DFT results

Au2 Pd6 Zr1 (100) (C2/m, no. 12), 12.6 Å film; HISS; density of electronic states g(E) within roughly 0.2 eV on either side of the Fermi level 0.253 states/eV per atom
B2 K1 O6 Sb1 (R3̄, no. 148), point defect Liᵢ[0], 40-atom cell; BLYP; net spin magnetic moment per cell 0.998 μ_B; maximum spin magnetic moment on a single atom 0.253 μ_B
Mo2 N3 Zr1 (P6₃/mcm, no. 193), point defect W_Mo, 1 in 12; BLYP; density of electronic states g(E) within roughly 0.4 eV on either side of the Fermi level 0.464 states/eV per atom
Au4Sn2Sb (P21/m); r²SCAN+SOC; density of electronic states g(E) within roughly 0.4 eV on either side of the Fermi level 0.402 states/eV per atom